First-principles data

rhombohedral K2Sn(OH)6 in R-3, no. 148 by r2SCAN meta-GGA -> phonon cut-off frequency ν_max 3566 1/cm, frequency of the highest longitudinal optical (LO) mode at the Γ point 3566 1/cm, average phonon frequency ⟨ω⟩ 863 1/cm, Debye temp. (from avg. phonon frequency) 1655 K, maximum phonon gap 2347 1/cm, zero-point vibrational energy (ZPVE) 160.4 meV per atom